Q: What does r2SCAN on r2SCAN+rVV10 geometries give for a surface W atom (bonded to 10 W, and to N of the adsorbate; level with the adsorbate-free surface's top heavy atom) beside reacted trisilylamine (split into H8NSi3 (on W) and H (on W)) on adsorbate-free W (110) facet (adsorption density 0.88 nm⁻²) (remark: other products may be lower)?
A: The Bader atomic charge q(W) in the electronic ground state is 0.33 e and the Q_Bader of W (final state, incl. core-hole charge) is -0.32 e.